We ran optB88-vdW//r²SCAN+rVV10 on the reaction thiophene → C4H3S* + H* (by C-H scission) on bare W(110) (1.13 nm² cell) (remark: r2SCAN+rVV10 missed its lab check on barriers) and found that its surface reaction barrier starting from the adsorbed state is 0.87 eV and its energy of the transition state with respect to the separated reactants is -1.67 eV.